Simulation summary

formula  space group  case  method  average displacement of first-nearest-neighbor atoms away from the defect site [Å]  largest host-atom relaxation distance [Å]
PdMoP2  P6_3/mmc  neutral vacancy on the palladium sublattice, calculated in a cell of 32 atoms  r²SCAN  -0.033  0.045
ZrCoPt2  I4/mmm  neutral platinum-on-cobalt antisite, calculated in a cell of 36 atoms  r²SCAN  0.028  0.045
RbK3Au2Sb2  Pm  neutral Sb vacancy (10-fold site), 32-atom cell  GGA-PBEsol  -0.104  0.292
Y3WO7  C222_1  neutral vacancy on the oxygen sublattice (site 2 of 5), calculated in a cell of 44 atoms  r²SCAN  -0.547  0.576
Ag3GaBi3S8  R-3m  neutral gallium-on-sulfur antisite (5-fold site), calculated in a cell of 30 atoms  r²SCAN  0.012  0.695
Cu2MoO5  C2/m  neutral vacancy on the oxygen sublattice (1-fold site), calculated in a cell of 32 atoms  r²SCAN  -0.034  1.499
Mg2RuH6  Fm-3m  neutral magnesium-on-ruthenium antisite, calculated in a cell of 72 atoms  GGA-PBEsol  0.096  0.435
RbK2LaI6  R3  neutral lanthanum-on-potassium antisite (site 1 of 2), calculated in a cell of 30 atoms  r²SCAN  -0.200  0.475